DFT results

Crystal	Symmetry	System	Functional	Remark	Result
triclinic CsH2N	P1	C-on-N substitution, 1 in 8	PBEsol	-	net spin magnetisation per cell 1 μB; maximum spin magnetic moment on a single atom 0.202 μB
rhombohedral BaSrMgPd	R3m	-	PBEsol	doubtful	average v_F 3.196 10⁵ m/s
tetragonal Rh6CoCuGa8	I4/mmm	-	PBEsol	-	V/N 13 Å³ per atom
KLiCu2Br4	I222	(001) surface, 12.5 Å film	PBEsol+D3(BJ)	doubtful: it includes the strain energy of another functional's geometry	surface energy 0.2 J/m^2
cubic TaFe2Sn	Fm-3m	neutral vacant Fe site, 32-atom cell, from the pure elements	PET-OMat-S (machine-learned potential)	not the ground state	defect formation enthalpy ΔH_f 0.3 eV
tetragonal Hf2TiInC	P4/mmm	neutral vacant C site, 30-atom cell	PBEsol	-	density of states within about 0.4 eV of the Fermi energy 0.748 states/eV per atom
hexagonal YZr3	P6_3/mmc	(0001) facet, 10.4 Å film	PBEsol	-	E_vac − E_F 3.8 eV
tetragonal Zr6AuAg	I4/mmm	-	HSE06	-	density of states within about 0.2 eV of the Fermi energy 0.641 states/eV per atom